DFT results

| Compound | Symmetry | Case | Functional | Result |
|---|---|---|---|---|
| trigonal YGaInN3 | No. 156 | on the lattice of YScInN3 | LDA | electron effective mass 0.13 electron masses |
| monoclinic SnGeSi2O8 | No. 5 | - | SevenNet-l3i5+D3(BJ) (machine-learned potential) | volume 14.7 Å³ per atom |
| monoclinic CdMnSSe | No. 8 | +3.6% shear strain between [010] and [001] | r2SCAN | largest spin moment on one atom 4.303 μB |
| Ge5SiN8 | R-3m | -1.2% uniaxial strain along [1-100] | PET-OMAD-S+D3(BJ) (machine-learned potential) | volume 9.4 Å³ per atom |